Simulation summary

At the ωB97M-V/SMD//B3LYP-D4 with 12 explicit outer waters level, the aqueous equilibrium [Zr(HPO4)(OH)2(H2O)3] + H3PO4 + H2O ⇌ [Zr(HPO4)(H2PO4)(OH)(H2O)5] (ligand, in any protonation state: phosphate) (remark: not checked against measurements, and ωB97M-V/SMD's mean absolute error on binding constants is 1.8 log units) shows a base-10 logarithm of the equilibrium constant at 25 °C of 6.5 and a standard Gibbs energy of reaction (Δ_rG°) at 25 °C of -37.4 kJ/mol.

At the ωB97M-V/SMD//B3LYP-D4 with no outer waters and a literature proton hydration energy level, the aqueous equilibrium [WOCl(OH)2(H2O)2] + Cl⁻ + H⁺ ⇌ [WOCl2(OH)(H2O)2] + H2O (remark: not checked against measurements, and ωB97M-V/SMD's mean absolute error on binding constants is 8.1 log units) shows a base-10 logarithm of the equilibrium constant at 25 °C of 4.8 and a standard Gibbs energy of reaction (Δ_rG°) at 25 °C of -27.4 kJ/mol.

According to r2SCAN-D4/SMD//B3LYP-D4 with 12 explicit outer waters, the aqueous equilibrium [TaO(OH)3(H2O)2] + C6H6O ⇌ [Ta(C6H5O)(OH)4(H2O)] + H2O (ligand, in any protonation state: phenolate) (remark: not checked against measurements, and ωB97M-V/SMD's mean absolute error on binding constants is 1.8 log units) has a base-10 logarithm of the equilibrium constant at 25 °C of 2.7.

According to PBE0-D3(BJ)/SMD//B3LYP-D4 with no outer waters, the reaction of [TiO(OH)4]²⁻ with H3PO4 in water to give [Ti(PO4)(OH)3(H2O)]²⁻ and H2O (ligand, in any protonation state: phosphate) (remark: not checked against measurements, and ωB97M-V/SMD's mean absolute error on binding constants is 8.1 log units) has a base-10 logarithm of the equilibrium constant at 25 °C of 22.4.

At the ωB97M-V/SMD//B3LYP-D4 with 12 explicit outer waters level, the aqueous equilibrium [WO3(OH)]⁻ + C6H6O2 ⇌ [WO2(C6H4O2)(OH)(H2O)]⁻ (ligand, in any protonation state: catecholate) (remark: not checked against measurements, and ωB97M-V/SMD's mean absolute error on binding constants is 1.8 log units) shows a base-10 logarithm of the equilibrium constant at 25 °C of 7.3 and a standard Gibbs energy of reaction (Δ_rG°) at 25 °C of -41.5 kJ/mol.

According to DLPNO-CCSD(T)/CBS//B3LYP-D4 plus ωB97M-V/SMD solvation with no outer waters, aqueous complex formation ([Zr(OH)2(H2O)6]^2+ + H2O2 = [Zr(O2)(H2O)6]^2+ + 2 H2O) (ligand, in any protonation state: peroxide) (remark: not checked against measurements, and ωB97M-V/SMD's mean absolute error on binding constants is 8.1 log units) has a base-10 logarithm of the equilibrium constant at 25 °C of 10.3.

At the PBE0-D3(BJ)/SMD//B3LYP-D4 with 12 explicit outer waters level, the aqueous equilibrium [Sn(OH)4(H2O)2] + H2O2 ⇌ [Sn(HO2)(OH)3(H2O)2] + H2O (ligand, in any protonation state: peroxide) (remark: not checked against measurements, and ωB97M-V/SMD's mean absolute error on binding constants is 1.8 log units) shows a base-10 logarithm of the equilibrium constant at 25 °C of 0.4.

According to PBE0-D3(BJ)/SMD//B3LYP-D4 with no outer waters and a literature proton hydration energy, the complexation of [WO2(OH)2(H2O)2] by Cl⁻ in water that consumes H⁺ and yields [WO2Cl(OH)(H2O)2] plus H2O (remark: not checked against measurements, and ωB97M-V/SMD's mean absolute error on binding constants is 8.1 log units) has a base-10 logarithm of the equilibrium constant at 25 °C of 6.3.

According to LC-ωPBE-D3(BJ)/SMD//B3LYP-D4 with no outer waters and a literature proton hydration energy, the aqueous equilibrium [TiO(H2O)5]²⁺ + NO3⁻ + H⁺ ⇌ [Ti(NO3)(OH)(H2O)4]²⁺ + H2O (ligand, in any protonation state: nitrate) (remark: not checked against measurements, and ωB97M-V/SMD's mean absolute error on binding constants is 8.1 log units) has a base-10 logarithm of the equilibrium constant at 25 °C of -8.0.

At the LC-ωPBE-D3(BJ)/SMD//B3LYP-D4 with no outer waters level, the reaction of [SiO2(OH)2]²⁻ with C4H6O6 in water to give [Si(C4H3O6)(OH)3]²⁻ and H2O (ligand, in any protonation state: L-tartrate) (remark: not checked against measurements, and ωB97M-V/SMD's mean absolute error on binding constants is 8.1 log units) shows a base-10 logarithm of the equilibrium constant at 25 °C of 31.1.

At the r2SCAN-D4/SMD//B3LYP-D4 with 12 explicit outer waters level, the aqueous equilibrium [Zr(OH)4(H2O)2] + NH2OH ⇌ [Zr(NH2O)(OH)3(H2O)2] + H2O (ligand, in any protonation state: hydroxylamine) (remark: not checked against measurements, and ωB97M-V/SMD's mean absolute error on binding constants is 1.8 log units) shows a base-10 logarithm of the equilibrium constant at 25 °C of 3.8.

According to ωB97M-V/SMD//B3LYP-D4 with no outer waters and a literature proton hydration energy, the complexation of [MoCl3(OH)(H2O)2] by Cl⁻ in water that consumes H⁺ and yields [MoCl4(H2O)2] plus H2O (remark: not checked against measurements, and ωB97M-V/SMD's mean absolute error on binding constants is 8.1 log units) has a base-10 logarithm of the equilibrium constant at 25 °C of -0.9 and a standard Gibbs energy of reaction (Δ_rG°) at 25 °C of 5.1 kJ/mol.

At the ωB97M-V/SMD//B3LYP-D4 with no outer waters and a literature proton hydration energy level, the aqueous equilibrium [TaO(OH)3(H2O)2] + H2PO2⁻ + H⁺ ⇌ [Ta(H2PO2)(OH)4(H2O)] + H2O (ligand, in any protonation state: hypophosphite) (remark: not checked against measurements, and ωB97M-V/SMD's mean absolute error on binding constants is 8.1 log units) shows a base-10 logarithm of the equilibrium constant at 25 °C of 9.8 and a standard Gibbs energy of reaction (Δ_rG°) at 25 °C of -56.1 kJ/mol.

At the LC-ωPBE-D3(BJ)/SMD//B3LYP-D4 with no outer waters and a literature proton hydration energy level, the reaction of [Hf(OH)4(H2O)2] with C2F3O2⁻ and H⁺ in water to give [Hf(C2F3O2)(OH)3(H2O)2] and H2O (ligand, in any protonation state: trifluoroacetate) (remark: not checked against measurements, and ωB97M-V/SMD's mean absolute error on binding constants is 8.1 log units) shows a base-10 logarithm of the equilibrium constant at 25 °C of 8.9.

At the LC-ωPBE-D3(BJ)/SMD//B3LYP-D4 with no outer waters level, the ligand-exchange equilibrium [MoO2(C3H3O4)(OH)(H2O)] + C3H4O4 ⇌ [MoO2(C3H3O4)2(H2O)] + H2O in water (ligand, in any protonation state: malonate) (remark: not checked against measurements, and ωB97M-V/SMD's mean absolute error on binding constants is 8.1 log units) shows a base-10 logarithm of the equilibrium constant at 25 °C of -1.3.

According to PBE0-D3(BJ)/SMD//B3LYP-D4 with 12 explicit outer waters, the reaction of [Hf(OH)4(H2O)2] with CH3O3S⁻ and H⁺ in water to give [Hf(CH3O3S)(OH)3(H2O)2] and H2O (ligand, in any protonation state: methanesulfonate) (remark: not checked against measurements, and ωB97M-V/SMD's mean absolute error on binding constants is 1.8 log units) has a base-10 logarithm of the equilibrium constant at 25 °C of 5.1.

At the ωB97M-V/SMD//B3LYP-D4 with 12 explicit outer waters plus a DLPNO-CCSD(T) correction found without them level, the aqueous equilibrium [NbO(OH)4(H2O)]⁻ + H3PO4 ⇌ [NbO(HPO4)(OH)2(H2O)]⁻ + 2 H2O (ligand, in any protonation state: phosphate) (remark: not checked against measurements, and ωB97M-V/SMD's mean absolute error on binding constants is 1.8 log units) shows a base-10 logarithm of the equilibrium constant at 25 °C of 6.2.

According to DLPNO-CCSD(T)/CBS//B3LYP-D4 plus ωB97M-V/SMD solvation with no outer waters, the aqueous equilibrium [MoO4]²⁻ + C3H4O4 ⇌ [MoO3(C3H2O4)(H2O)]²⁻ (ligand, in any protonation state: malonate) (remark: not checked against measurements, and ωB97M-V/SMD's mean absolute error on binding constants is 8.1 log units) has a base-10 logarithm of the equilibrium constant at 25 °C of 6.3.

At the r2SCAN-D4/SMD//B3LYP-D4 with no outer waters level, the ligand-exchange equilibrium [Ti(OH)4(H2O)2] + CH2O2 ⇌ [TiO(CHO2)(OH)(H2O)3] + H2O in water (ligand, in any protonation state: formate) (remark: not checked against measurements, and ωB97M-V/SMD's mean absolute error on binding constants is 8.1 log units) shows a base-10 logarithm of the equilibrium constant at 25 °C of 2.6.

At the PBE0-D3(BJ)/SMD//B3LYP-D4 with 12 explicit outer waters level, aqueous complex formation ([Hf(OH)2(H2O)6]^2+ + C2H8O7P2 = [Hf(C2H6O7P2)(H2O)6]^2+ + 2 H2O) (ligand, in any protonation state: 1-hydroxyethane-1,1-diphosphonate) (remark: not checked against measurements, and ωB97M-V/SMD's mean absolute error on binding constants is 1.8 log units) shows a base-10 logarithm of the equilibrium constant at 25 °C of 12.5.

According to r2SCAN-D4/SMD//B3LYP-D4 with 12 explicit outer waters, the formation of [Ge(C2H3O2)(OH)4]⁻ and H2O from [Ge(OH)5]⁻ and C2H4O2 in aqueous media (ligand, in any protonation state: acetate) (remark: not checked against measurements, and ωB97M-V/SMD's mean absolute error on binding constants is 1.8 log units) has a base-10 logarithm of the equilibrium constant at 25 °C of 3.3.

According to PBE0-D3(BJ)/SMD//B3LYP-D4 with 12 explicit outer waters, the aqueous equilibrium [VO2(OH)2]⁻ + C2H2O4 ⇌ [VO2(C2O4)(H2O)]⁻ + H2O (ligand, in any protonation state: oxalate) (remark: not checked against measurements, and ωB97M-V/SMD's mean absolute error on binding constants is 1.8 log units) has a base-10 logarithm of the equilibrium constant at 25 °C of 6.7.

According to r2SCAN-D4/SMD//B3LYP-D4 with 12 explicit outer waters, the ligand-exchange equilibrium [MoO2F2(H2O)2] + HF ⇌ [MoOF3(OH)(H2O)] + H2O in water (remark: not checked against measurements, and ωB97M-V/SMD's mean absolute error on binding constants is 1.8 log units; a species often fell apart among outer waters) has a base-10 logarithm of the equilibrium constant at 25 °C of -7.8.

At the LC-ωPBE-D3(BJ)/SMD//B3LYP-D4 with no outer waters level, Ge(OH)4 + H3PO4 = Ge(H2PO4)(OH)3(H2O) (aqueous) (ligand, in any protonation state: phosphate) (remark: not checked against measurements, and ωB97M-V/SMD's mean absolute error on binding constants is 8.1 log units) shows a base-10 logarithm of the equilibrium constant at 25 °C of -2.0.

At the ωB97M-V/SMD//B3LYP-D4 with no outer waters level, the formation of [CrO3F]⁻ and H2O from [CrO3(OH)]⁻ and HF in aqueous media (remark: not checked against measurements, and ωB97M-V/SMD's mean absolute error on binding constants is 8.1 log units) shows a base-10 logarithm of the equilibrium constant at 25 °C of 5.5 and a standard Gibbs energy of reaction (Δ_rG°) at 25 °C of -31.3 kJ/mol.

At the DLPNO-CCSD(T)/CBS//B3LYP-D4 plus ωB97M-V/SMD solvation with no outer waters level, the aqueous equilibrium [Hf(OH)6]²⁻ + H3PO4 ⇌ [Hf(HPO4)(OH)4(H2O)]²⁻ + H2O (ligand, in any protonation state: phosphate) (remark: not checked against measurements, and ωB97M-V/SMD's mean absolute error on binding constants is 8.1 log units) shows a base-10 logarithm of the equilibrium constant at 25 °C of 22.1.

At the LC-ωPBE-D3(BJ)/SMD//B3LYP-D4 with no outer waters level, the aqueous equilibrium [Mo(OH)4(H2O)2] + HF ⇌ [MoF(OH)3(H2O)2] + H2O (remark: not checked against measurements, and ωB97M-V/SMD's mean absolute error on binding constants is 8.1 log units) shows a base-10 logarithm of the equilibrium constant at 25 °C of 9.1.

According to r2SCAN-D4/SMD//B3LYP-D4 with no outer waters, the aqueous equilibrium [MoO3(C2O4)]²⁻ + C2H2O4 ⇌ [MoO2(C2O4)2]²⁻ + H2O (ligand, in any protonation state: oxalate) (remark: not checked against measurements, and ωB97M-V/SMD's mean absolute error on binding constants is 8.1 log units) has a base-10 logarithm of the equilibrium constant at 25 °C of 9.3.

At the r2SCAN-D4/SMD//B3LYP-D4 with 12 explicit outer waters level, the ligand-exchange equilibrium [Sb(OH)3] + C2H2O4 ⇌ [Sb(C2O4)(OH)(H2O)] + H2O in water (ligand, in any protonation state: oxalate) (remark: not checked against measurements, and ωB97M-V/SMD's mean absolute error on binding constants is 1.8 log units) shows a base-10 logarithm of the equilibrium constant at 25 °C of 5.5.

At the r2SCAN-D4/SMD//B3LYP-D4 with no outer waters level, the ligand-exchange equilibrium [RuOF3(OH)(H2O)] + HF ⇌ [RuOF4(H2O)] + H2O in water (remark: not checked against measurements, and ωB97M-V/SMD's mean absolute error on binding constants is 8.1 log units) shows a base-10 logarithm of the equilibrium constant at 25 °C of -2.2.

At the PBE0-D3(BJ)/SMD//B3LYP-D4 with no outer waters and a literature proton hydration energy level, the complexation of [MoOCl(OH)2(H2O)2] by Cl⁻ in water that consumes H⁺ and yields [MoOCl2(OH)(H2O)2] plus H2O (remark: not checked against measurements, and ωB97M-V/SMD's mean absolute error on binding constants is 8.1 log units) shows a base-10 logarithm of the equilibrium constant at 25 °C of 7.9.

According to PBE0-D3(BJ)/SMD//B3LYP-D4 with no outer waters, the aqueous equilibrium [Hf(OH)6]²⁻ + C6H6O2 ⇌ [Hf(C6H4O2)(OH)4]²⁻ + 2 H2O (ligand, in any protonation state: catecholate) (remark: not checked against measurements, and ωB97M-V/SMD's mean absolute error on binding constants is 8.1 log units) has a base-10 logarithm of the equilibrium constant at 25 °C of 12.5.